At the r²SCAN+U level, MoVSrO6 in P1 shows a magnetic polarization J of 0.095 T.
At the r2SCAN level, Rh3V13 in Amm2 shows a DOS at the Fermi level of 0.67 per eV per atom.
At the r2SCAN level, CuTa2O6 in Imm2 shows an electron effective mass along the b axis of 7.3 mₑ, an effective mass of electrons along the crystallographic a axis of 11 mₑ and a me* along c of 31 mₑ.
According to r²SCAN+U, WAmBa2O6 in C2/m has an electron band mass of 2.00 mₑ.
According to HSE06, AuBS2 in C2/c has a calculated bandgap energy of 2.27 eV.
At the r2SCAN level, HfVSi in Pnma shows a reflectance (λ = 450 nm) of 47 %, a reflectance (λ = 550 nm) of 50 %, a reflectance (λ = 633 nm) of 53 % and a reflectance (λ = 650 nm) of 53 %.
At the r2SCAN level, Zn2Au4Cu3 in C2/m shows an interband ε2 at 3 eV of 7.7 and an interband ε2 at 5 eV of 4.8.
According to r²SCAN+rVV10, InPbNaCl6 in P-31c has a me* in the ab plane of 0.94 mₑ and a me* along c of 0.81 mₑ.
According to r2SCAN, InCu3Ba2 in Fmmm has a ΔEf of -0.08 eV/atom.
According to r²SCAN+rVV10, MnBaGeS4 in Fdd2 has a ΔEf of -1.29 eV/atom.
At the r²SCAN+rVV10 shifted to the HSE06 gap level, Bi2Ba3Na3As in P-62m shows a calculated excess of the optical onset over the energy gap of 0.36 eV, a photon energy hν at the 10 per micron onset of direct absorption of 1.76 eV, an α_dir(589 nm) of 19 per μm and an ideal solar cell efficiency for a 0.5 μm thick absorber with direct absorption only of 20.9 %.
At the r²SCAN+rVV10 level, Nb6CaCs2Cl18 in R-3 shows a calculated minimum vertical gap between the valence and conduction bands of 1.20 eV.
According to r2SCAN, Au2CuMg in Fm-3m has a ΔEf of -0.34 eV/atom.
At the r2SCAN level, Ru5Sc6As in Immm shows a V/N of 16.6 A^3/atom.
At the r2SCAN level, GaCu2Sc2 in Immm shows a reflectance (λ = 450 nm) of 42 %, a reflectance (λ = 550 nm) of 53 %, a reflectance (λ = 633 nm) of 62 % and a reflectance (λ = 650 nm) of 63 %.
According to r2SCAN, Tl4Ba in C2/m has an interband ε2 at 0.5 eV of 85, an interband ε2 at 0.75 eV of 68, an interband ε2 at 1 eV of 46, an interband ε2 at 1.25 eV of 37, an interband ε2 at 1.5 eV of 31 and an interband ε2 at 2 eV of 23.